Computed values

Compound  Space group  System  Theory  Remark  Result
CaFe2SiP  -  (100)-oriented film, about 8 Å thick, with Y for the outermost Ca  PBEsol+DMFT  doubtful: the cells may differ in a second way, such as a distortion that only some of them made, so their differences needn't come from the stated change  max. long-lived d moment (PM state) 0.910 μ_B; instantaneous d-shell moment (maximum over sites) 1.856 μ_B; quasiparticle mass enhancement 1.846
A15 V3Sb  Pm-3n  gallium atom occupying an antimony lattice site, 1 in 8  PBEsol+DMFT  -  max. long-lived d moment (PM state) 0.191 μ_B; instantaneous d-shell moment (maximum over sites) 1.917 μ_B
Mg7TiH16  Fm-3m  neutral titanium self-interstitial, 24-atom cell  PBEsol+DMFT  -  max. long-lived d moment (PM state) 0.670 μ_B; instantaneous d-shell moment (maximum over sites) 1.706 μ_B
TiCoAl  I4mm  -  PBEsol+DMFT  -  max. long-lived d moment (PM state) 0.245 μ_B; instantaneous d-shell moment (maximum over sites) 1.640 μ_B